When the W-Ni-Ag compound WNi2Ag in P4/mmm is calculated with PBEsol, the electron-phonon resistivity at 300 K is 9.7 μΩ cm. We ran r2SCAN+D3(BJ) on 3R-molybdenum diselenide (uniaxial [1-100] strain of +1.5%) and found that its strain energy is 2.382 meV/atom and its longitudinal stress in uniaxial tension (+) or compression (−) is 2.470 GPa. We ran mBJ on Cd6S3Se2Te in P31m and found that its calculated Eg is 1.88 eV. We ran r²SCAN on Ni3C in R-3c (+2.4% biaxial strain in the (0001) plane, other dimensions held) and found that its lowest zone-center optical phonon frequency (negative if imaginary) is 124.9 cm^-1. We ran r2SCAN+rVV10 on Cd2ZnSe3 (cadmium zinc selenide) in Cc and found that its atomic volume is 26.2 Å3/atom. We ran r2SCAN+rVV10 on the Sc-Li-Cd-Ga compound Sc6LiCd2Ga3 in Immm and found that its density of states N(E) averaged over approximately EF ± 0.4 eV is 0.661 states/eV per atom. When RhPd in P-6m2 (on the lattice of PtPd) is calculated with r²SCAN (remark: doubtful: the cells may be in different spin or electronic states, so their differences needn't come from the stated change), the density of states N(E) averaged over approximately EF ± 0.2 eV is 1.051 states/eV per atom, the Fermi velocity averaged over the Fermi surface is 4.170 10⁵ m/s, the directionally averaged bare plasma frequency is 6.882 eV, the intraband plasma energy for polarisation parallel to the basal plane is 7.085 eV, the free-carrier plasma energy in the c direction is 6.455 eV and the ρ × λ (directional average) is 6.350 10⁻¹⁶ Ω m². When Al2Ga5SbAs6 in R3m is calculated with MACE-MPA-0 (machine-learned potential) (remark: without LO-TO splitting), the highest phonon wavenumber at q = 0 (without LO–TO splitting) is 332 cm^-1. We ran PBEsol on ordered InP0.2As0.8 in I-4m2 and found that its bulk modulus is 58 GPa. We ran PBEsol on the Sc-Ni-Zn compound Sc2NiZn in P4/mmm and found that its atomic volume is 16.6 Å3/atom. We ran PBEsol on FeNi2HgN (iron nickel mercury nitride) in P4/mmm and found that its elastic stiffness coefficient c44 is 75.76 GPa, its largest local magnetic moment (spin contribution) is 2.023 Bohr magnetons, its νH is 0.329, its polycrystalline longitudinal sound velocity is 5.227 km/s, its transverse elastic wave velocity in the polycrystal is 2.640 km/s and its elastic Debye temperature θD is 393.3 K. We ran PBEsol on AgBSSe in I212121 and found that its directionally averaged hole effective mass (harmonic mean) is 0.883 mₑ, its Hill-averaged shear modulus GH is 24.22 GPa, its Hill-averaged Young's modulus is 66.92 GPa, its frequency of the highest optical mode at Γ in the computed cell is 655.6 cm^-1, its νH is 0.381 and its polycrystalline longitudinal sound velocity is 4.746 km/s. When SrRuRhSi2 (strontium ruthenium rhodium silicide) in I-4m2 is calculated with HSE06, the density of states N(E) averaged over approximately EF ± 0.2 eV is 0.345 states/eV per atom. When the Zr-Ni-Al compound Zr2NiAl8 in P4/mmm is calculated with r²SCAN, the E_f is -0.52 eV per atom. When SrCuO2 (strontium copper oxide) in Cmcm is calculated with HSE06, the largest local magnetic moment (spin contribution) is 0.715 Bohr magnetons. When InGa5ScSb7 (indium gallium scandium antimonide) in R3m is calculated with PET-MAD-S 1.6 (machine-learned potential) (remark: without LO-TO splitting), the highest phonon wavenumber at q = 0 (without LO–TO splitting) is 246 cm^-1.